TPSS predicts that Ag4Cu3AuSb4 (I-42m) (remark: doubtful: it includes the strain energy of another functional's geometry) has a ΔH<sub>mix</sub> relative to AgCuSb (P4/nmm) and AgAuSb (P4/nmm) of 5.418 meV per atom.